Calculated properties

Within PBEsol on HSE06 geometries, substitutional vanadium on the Sn site in tetragonal rutile O2Sn (charge 0, spin 1/2, about D2h symmetry, nucleus: Sn with 6 O at 2.06 to 2.08 Å, 3.7 Å from the atom with the most spin, mean of 4 alike) is found to have an atomic spin population (Voronoi partitioning) of 0.001 electrons.

Within PBEsol on HSE06 geometries, substitutional Sc on the Zr site neighboring substitutional Ta on the Zr site in monoclinic O2Zr (charge -1, spin 1/2, about C1 symmetry, nucleus: Zr with 7 O at 2.05 to 2.28 Å, 3.45 Å from the atom with the most spin) is found to have an atomic spin population (Voronoi partitioning) of 0.021 electrons.

Within DD-PBE0 on HSE06 geometries, substitutional Be on the Si site neighboring substitutional F on the C site in 4H-CSi (4H polytype, charge 0, spin 1/2, on the hexagonal site of Si and the quasi-cubic site of C, about C1 symmetry, nucleus: Si with 4 C at 1.88 to 1.89 Å, 2.91 Å from the atom with the most spin) (remark: this charge is never the stable one) is found to have an atomic spin population (Voronoi partitioning) of 0.024 electrons.

Substitutional B on the Ga site neighboring a missing Ga atom in zinc-blende AsGa in F-43m, No. 216 (charge 0, spin 3/2, about Cs symmetry, nucleus: As with 3 Ga at 2.45 to 2.46 Å, 4.33 Å from the atom with the most spin) was studied in hybrid DFT (HSE06) (remark: the ground state is unsure), where its atomic spin population (Voronoi partitioning) equals 0.571 electrons, its N_s↑ − N_s↓ in the atom's PAW sphere equals 0.020 electrons and its p-orbital spin population in the atom's PAW sphere equals 0.280 electrons.

Within DD-PBE0 on HSE06 geometries, substitutional Ca on the Y site neighboring substitutional Si on the Y site in cubic O3Y2 (charge -1, spin 1/2, on the Y site with 6 O at a mean 2.28 Å and the Y site with 6 O at a mean 2.28 Å, about C1 symmetry, nucleus: Y with 6 O at 2.20 to 2.66 Å, with the most spin) (remark: this charge is never the stable one) is found to have an atomic spin population (Voronoi partitioning) of 0.231 electrons.

Substitutional W on the Hf site neighboring a missing O atom in m-HfO2 (charge +1, spin 1/2, on the O site with 4 Hf at a mean 2.20 Å, about C1 symmetry, nucleus: Hf with 7 O at 2.03 to 2.25 Å, 3.34 Å from the atom with the most spin) was studied in hybrid DFT (HSE06), where its atomic spin population (Voronoi partitioning) equals 0.001 electrons and its d-projected spin magnetization within the atom's PAW sphere equals 0.001 electrons.

B on a lattice site neighboring a Ni interstitial in diamond cubic Si (charge 0, spin 1/2, about Cs symmetry, nucleus: Si with 4 Si at 2.36 to 2.40 Å and 1 Ni at 2.77 Å, 2.77 Å from the atom with the most spin) was studied in PBEsol on HSE06 geometries (remark: another electronic state than HSE06's), where its atomic spin population (Voronoi partitioning) equals 0.008 electrons.

Within DD-PBE0 on HSE06 geometries, substitutional F on the O site neighboring substitutional W on the Hf site in ordered Hf0.5Zr0.5O2 in Pc, No. 7 (polar orthorhombic phase, Hf and Zr in alternate (001) planes, charge +1, spin 1, on the O site with 2 Hf and 1 Zr at a mean 2.11 Å, about C1 symmetry, nucleus: W with 6 O at 2.02 to 2.22 Å and 1 F at 2.14 Å, part of the defect and with the most spin) is found to have an atomic spin population (Voronoi partitioning) of 1.514 electrons.

Within PBEsol on HSE06 geometries, substitutional Si on the Ga site neighboring substitutional Si on the Ga site in 3C-GaP (charge +1, spin 1/2, about C2v symmetry, nucleus: Ga with 4 P at 2.35 to 2.37 Å, 7.66 Å from the atom with the most spin, mean of 2 alike) is found to have an atomic spin population (Voronoi partitioning) of 0.017 electrons.

Within DD-PBE0 on HSE06 geometries, substitutional C on the Si site neighboring a Na interstitial in α-quartz O2Si (charge 0, spin 1/2, about C1 symmetry, nucleus: Si with 4 O at 1.61 to 1.62 Å, 2.9 Å from the atom with the most spin) is found to have an atomic spin population (Voronoi partitioning) of 0.017 electrons.

Within PBEsol on HSE06 geometries, La on Hf's site next to P on Si's site in HfSiO4 in I41/amd (charge -1, spin 1/2, about C1 symmetry, nucleus: Si with 4 O at 1.62 to 1.63 Å, 3.29 Å from the atom with the most spin) (remark: this charge is never the stable one) is found to have an atomic spin population (Voronoi partitioning) of 0.011 electrons.

Hf on Al's site next to Zr on Al's site in wurtzite AlN in P63mc (charge 0, spin 1, about Cs symmetry, nucleus: Zr with 5 N at 2.09 to 2.79 Å, part of the defect and with the most spin) was studied in DD-PBE0 on HSE06 geometries (remark: the ground state is unsure), where its atomic spin population (Voronoi partitioning) equals 0.756 electrons.